{"compound": "nitrided SiO2 on Si(001)", "system": "Si atom (bonded to 3 O at 1.61 to 1.62 Å and 1 S at 2.10 Å; bonded to the added S; 1.7 Å into the amorphous SiO2 from the interface) at an N dangling bond (backed by two Si) with S in place of the N (charge 0; 2.1 Å into the amorphous SiO2 from the interface) in a stack", "method": "r2SCAN ΔSCF on HSE06 geometries", "remark": "atoms' shifts narrowly missed their lab check; one small model of the interface; the frozen core made Si's shifts 12% too large in test molecules", "ΔBE (Si 2p, same atom, with defect minus without) [eV]": 0.07}
{"compound": "c-Si", "system": "substitutional zinc, charge -2, atom: Si with 1 Zn at 2.34 Å and 3 Si at 2.34 Å, 2.3 Å from the defect", "method": "r2SCAN ΔSCF", "remark": "such values missed their lab check; one k-point can split like atoms by about 0.3 eV; the frozen core may make Si's shifts 10 to 20% too large", "Si 2p core-electron binding energy shift (ΔCEBE) relative to the pristine lattice [eV]": -1.29, "initial-state contribution to the Si 2p core-level shift relative to the perfect crystal [eV]": -1.27, "final-state contribution to the Si 2p core-level shift relative to the perfect crystal [eV]": -0.02}
{"compound": "SiO2 on 4H-SiC(1-100)", "system": "Si atom (bonded to 4 C at 1.84 to 1.91 Å; 1.8 Å from the defect's centre; 1.1 Å into the 4H-SiC from the interface) at a C dangling bond (backed by three Si) (charge 0; spin moment 1 μB; 1.4 Å into the 4H-SiC from the interface) in a stack", "method": "r2SCAN ΔSCF on HSE06 geometries", "remark": "atoms' shifts narrowly missed their lab check; one small model of the interface; the mean of any spin-split line; the frozen core made Si's shifts 12% too large in test molecules", "Si 2p XPS chemical shift from the mean binding energy in the defect-free 4H-SiC interior [eV]": 0.06}